| Formula | Space group | Case | Theory | Remark | Energy of formation [eV] |
|---|---|---|---|---|---|
| NZr2 | P42/mnm, #136 | neutral missing zirconium atom (VZr), 24-atom cell, Zr-rich | PBE | doubtful: it includes the strain energy of another functional's geometry | 3.70 |